First-principles data

fluorinated (0001)-oriented alpha-phase Al2O3, fluorine areal density 15.3×10¹⁴ cm⁻², reaction Al(dmae)* + 2 F* → Al vacancy + AlF2(dmae)(g) (dmae = 2-dimethylaminoethoxide) at a top Al atom (originally bonded to 3 O and 3 F), 1.37 nm² cell by RPBE//r²SCAN+rVV10 (remark: not checked against measurements) => desorption energy of the etch product 1.03 eV
α-AlF3(01-12), five-coordinated site, reaction AlBr2* + F* → Al vacancy + AlFBr2(g) at a top Al atom (originally bonded to 5 F), 1.92 nm² cell by HSE06-D3(BJ)//r²SCAN+rVV10 (remark: not checked against measurements; a state may be metastable) => desorption energy of the etch product 4.08 eV